Calculations on trigonal Hf2Ni4ZnGa in #164 with LAK yield a mean density of states in a window of roughly ±0.2 eV centred on E_F of 0.611 states/eV per atom.